Simulation summary

Calculations on TiO$_{2}$-HfO$_{2}$-Y$_{2}$O$_{3}$ glass (molar ratio 71.4:20.5:8.1) with r²SCAN+rVV10 (remark: a learned potential made the glass) yield a minimum thermal conductivity at 300 K (Cahill-Pohl model) of 1.1 W/m·K, a high-temperature limit of the Cahill-Pohl minimum thermal conductivity of 1.3 W/m·K, a longitudinal wave velocity of 5.98 km s⁻¹ and a v$_{T}$ of 3.07 km s⁻¹.
Calculations on Se$_{43}$Ge$_{28}$Te$_{24}$Sb$_{5}$ glass with r²SCAN+rVV10 (remark: a learned potential made the glass; its conductivities tend to be high) yield a minimum thermal conductivity at 300 K (Cahill-Pohl model) of 0.26 W/m·K, a high-temperature limit of the Cahill-Pohl minimum thermal conductivity of 0.26 W/m·K, a longitudinal wave velocity of 2.26 km s⁻¹ and a v$_{T}$ of 1.23 km s⁻¹.
Calculations on Ta$_{2}$O$_{5}$-TiO$_{2}$-SiO$_{2}$ glass (molar ratio 37:49.3:13.7) with r²SCAN+rVV10 (remark: a learned potential made the glass) yield a minimum thermal conductivity at 300 K (Cahill-Pohl model) of 0.91 W/m·K, a high-temperature limit of the Cahill-Pohl minimum thermal conductivity of 1.0 W/m·K, a longitudinal wave velocity of 4.69 km s⁻¹ and a v$_{T}$ of 2.63 km s⁻¹.
Calculations on Se$_{39}$Ge$_{29}$Sb$_{19}$Si$_{13}$ glass with r²SCAN+rVV10 (remark: a learned potential made the glass; its conductivities tend to be high) yield a minimum thermal conductivity at 300 K (Cahill-Pohl model) of 0.36 W/m·K, a high-temperature limit of the Cahill-Pohl minimum thermal conductivity of 0.37 W/m·K, a longitudinal wave velocity of 2.86 km s⁻¹ and a v$_{T}$ of 1.62 km s⁻¹.
Calculations on Si$_{0.57}$C$_{0.37}$H$_{0.06}$ glass (2.329 g/cm3) with r²SCAN+rVV10 (remark: a learned potential made the glass) yield a minimum thermal conductivity at 300 K (Cahill-Pohl model) of 1.4 W/m·K, a high-temperature limit of the Cahill-Pohl minimum thermal conductivity of 1.8 W/m·K, a longitudinal wave velocity of 8.53 km s⁻¹ and a v$_{T}$ of 5.47 km s⁻¹.
Calculations on ZnO-WO$_{3}$-GeO$_{2}$ glass (molar ratio 69:19:12) with r²SCAN+rVV10 (remark: a learned potential made the glass) yield a minimum thermal conductivity at 300 K (Cahill-Pohl model) of 0.79 W/m·K, a high-temperature limit of the Cahill-Pohl minimum thermal conductivity of 0.86 W/m·K, a longitudinal wave velocity of 4.20 km s⁻¹ and a v$_{T}$ of 2.14 km s⁻¹.
Calculations on amorphous Ga36In33Sn31 oxide with r²SCAN+rVV10 (remark: a learned potential made the glass) yield a minimum thermal conductivity at 300 K (Cahill-Pohl model) of 0.96 W/m·K, a high-temperature limit of the Cahill-Pohl minimum thermal conductivity of 1.1 W/m·K, a longitudinal wave velocity of 5.21 km s⁻¹ and a v$_{T}$ of 2.66 km s⁻¹.
With r²SCAN+rVV10, we obtain for ZrO$_{2}$-TiO$_{2}$-La$_{2}$O$_{3}$ glass (molar ratio 52.1:43.8:4.2) (remark: a learned potential made the glass) a minimum thermal conductivity at 300 K (Cahill-Pohl model) of 1.1 W/m·K, a high-temperature limit of the Cahill-Pohl minimum thermal conductivity of 1.3 W/m·K, a longitudinal wave velocity of 5.98 km s⁻¹ and a v$_{T}$ of 3.08 km s⁻¹.
With r²SCAN+rVV10, we obtain for amorphous Si87Al13 oxynitride with 76% N (remark: a learned potential made the glass) a minimum thermal conductivity at 300 K (Cahill-Pohl model) of 1.5 W/m·K, a high-temperature limit of the Cahill-Pohl minimum thermal conductivity of 2.2 W/m·K, a longitudinal wave velocity of 9.39 km s⁻¹ and a v$_{T}$ of 5.36 km s⁻¹.
With r²SCAN+rVV10, we obtain for C$_{41}$Si$_{59}$ glass (2.348 g/cm3) (remark: a learned potential made the glass) a minimum thermal conductivity at 300 K (Cahill-Pohl model) of 1.3 W/m·K, a high-temperature limit of the Cahill-Pohl minimum thermal conductivity of 1.7 W/m·K, a longitudinal wave velocity of 8.40 km s⁻¹ and a v$_{T}$ of 5.36 km s⁻¹.
Calculations on ZnO-SnO$_{2}$ glass (26 mol% SnO$_{2}$, balance ZnO) with r²SCAN+rVV10 (remark: a learned potential made the glass) yield a minimum thermal conductivity at 300 K (Cahill-Pohl model) of 0.97 W/m·K, a high-temperature limit of the Cahill-Pohl minimum thermal conductivity of 1.1 W/m·K, a longitudinal wave velocity of 5.18 km s⁻¹ and a v$_{T}$ of 2.58 km s⁻¹.
Calculations on Ta$_{2}$O$_{5}$-Bi$_{2}$O$_{3}$-ZnO-TiO$_{2}$ glass (molar ratio 49.6:21.4:15.4:13.7) with r²SCAN+rVV10 (remark: a learned potential made the glass) yield a minimum thermal conductivity at 300 K (Cahill-Pohl model) of 0.65 W/m·K, a high-temperature limit of the Cahill-Pohl minimum thermal conductivity of 0.68 W/m·K, a longitudinal wave velocity of 3.46 km s⁻¹ and a v$_{T}$ of 1.88 km s⁻¹.
Calculations on Ge$_{34}$Se$_{31}$As$_{26}$Te$_{9}$ glass with r²SCAN+rVV10 (remark: a learned potential made the glass; its conductivities tend to be high) yield a minimum thermal conductivity at 300 K (Cahill-Pohl model) of 0.34 W/m·K, a high-temperature limit of the Cahill-Pohl minimum thermal conductivity of 0.35 W/m·K, a longitudinal wave velocity of 2.72 km s⁻¹ and a v$_{T}$ of 1.51 km s⁻¹.
Calculations on Te$_{46}$Ge$_{20}$Sb$_{20}$Si$_{14}$ glass with r²SCAN+rVV10 (remark: a learned potential made the glass; its conductivities tend to be high) yield a minimum thermal conductivity at 300 K (Cahill-Pohl model) of 0.28 W/m·K, a high-temperature limit of the Cahill-Pohl minimum thermal conductivity of 0.28 W/m·K, a longitudinal wave velocity of 2.48 km s⁻¹ and a v$_{T}$ of 1.35 km s⁻¹.
Calculations on amorphous Si60Sr24Ca16 oxide with r²SCAN+rVV10 (remark: a learned potential made the glass) yield a minimum thermal conductivity at 300 K (Cahill-Pohl model) of 0.93 W/m·K, a high-temperature limit of the Cahill-Pohl minimum thermal conductivity of 1.0 W/m·K, a longitudinal wave velocity of 5.24 km s⁻¹ and a v$_{T}$ of 2.93 km s⁻¹.
Calculations on Se$_{47}$Sb$_{40}$S$_{13}$ glass with r²SCAN+rVV10 (remark: a learned potential made the glass; its conductivities tend to be high) yield a minimum thermal conductivity at 300 K (Cahill-Pohl model) of 0.27 W/m·K, a high-temperature limit of the Cahill-Pohl minimum thermal conductivity of 0.28 W/m·K, a longitudinal wave velocity of 2.31 km s⁻¹ and a v$_{T}$ of 1.24 km s⁻¹.